First-principles data

At the SevenNet-0 (machine-learned potential) level, Sc₄O₃Se₃ (#10) shows a volume of 19.4 Å³ per atom.